Within DFT (r2SCAN), orthorhombic BaNdAl₃O₇ in Cmm2 is found to have an incompressibility of 117 GPa.

Within r2SCAN+rVV10, Zn4Se3S in Pmn21 is found to have an incompressibility of 71 GPa.

Within DFT-PBEsol, Li2CuSb in F-43m is found to have an incompressibility of 59 GPa.

Within DFT (LDA), Y4SnTe3 in Cmmm is found to have an incompressibility of 69 GPa.

Within DFT (r2SCAN), rhombohedral HfTi₃C₄ in R3̄m is found to have an incompressibility of 255 GPa.

Li2SrSiO4 in I-42m was studied in DFT (r2SCAN), where its incompressibility equals 99 GPa.

Within r2SCAN+U, Cu₂FeO₂(BO₃) ludwigite is found to have an incompressibility of 152 GPa.

hexagonal In₄Te₃S in P6₃mc was studied in r2SCAN+rVV10, where its incompressibility equals 25 GPa.

Within DFT-PBEsol, monoclinic Li₁₁TiP₅ in Cm is found to have an incompressibility of 41 GPa.

Within DFT (r2SCAN), monoclinic Sc₃As₂Te in C2/m is found to have an incompressibility of 83 GPa.

trigonal Fe₅Co₆Al in P3̄m1 was studied in DFT (r2SCAN), where its incompressibility equals 200 GPa.

tetragonal YZrPd₆ in P4/mmm was studied in DFT (r2SCAN), where its incompressibility equals 159 GPa.

Within r2SCAN+rVV10, orthorhombic Hf₄ZnN₂ in Cmcm is found to have an incompressibility of 197 GPa.

Within DFT (r2SCAN), Gd2Co2Al in Immm is found to have an incompressibility of 79 GPa.

monoclinic SrMo₂O₄(PO₄)₂ in P2₁/c was studied in DFT (r2SCAN), where its incompressibility equals 66 GPa.

orthorhombic Ta₄W₃Ru in Pmmm was studied in DFT (r2SCAN), where its incompressibility equals 264 GPa.

Ni2ZnAl in Fm-3m was studied in DFT (r2SCAN), where its incompressibility equals 174 GPa.

Within r2SCAN+U, triclinic PtVO₃ in P1̄ is found to have an incompressibility of 162 GPa.

cubic Na₇Tl in Fm3̄m was studied in DFT (r2SCAN), where its incompressibility equals 10 GPa.

Within DFT (r2SCAN), MgCuSn in F-43m is found to have an incompressibility of 73 GPa.

Within DFT (r2SCAN), orthorhombic Li₄Ba₃As₄ in Immm is found to have an incompressibility of 39 GPa.

trigonal Sn₂Sb₂Te₄S in P3̄m1 was studied in r2SCAN+rVV10, where its incompressibility equals 36 GPa.

tetragonal Cd₄ZnTe₅ in I4̄ was studied in DFT (r2SCAN), where its incompressibility equals 42 GPa.

Within DFT (r2SCAN), enstatite (MgSiO₃) is found to have an incompressibility of 109 GPa. As measured, it has a bulk modulus of 108 GPa (enstatite, 300 K).

tetragonal CuGa₂AsTe₂ in I4̄m2 was studied in DFT (r2SCAN), where its incompressibility equals 60 GPa.

Within DFT (r2SCAN), cubic PtGe₂ in Fm3̄m is found to have an incompressibility of 130 GPa.

trigonal GeSiO₄ in P3₁21 was studied in DFT (r2SCAN), where its incompressibility equals 43 GPa.

Ra2MnTiO5 in Ima2 was studied in r2SCAN+U, where its incompressibility equals 76 GPa.

Within r2SCAN+rVV10, monoclinic LaSbS₃ in P2₁/c is found to have an incompressibility of 30 GPa.

Within DFT (r2SCAN), trigonal Ba₂MgSn₆ in P3̄m1 is found to have an incompressibility of 41 GPa.

orthorhombic perovskite YInO₃ was studied in r2SCAN+rVV10, where its incompressibility equals 170 GPa.

Within DFT (r2SCAN), Zr3IrN in Cmcm is found to have an incompressibility of 184 GPa.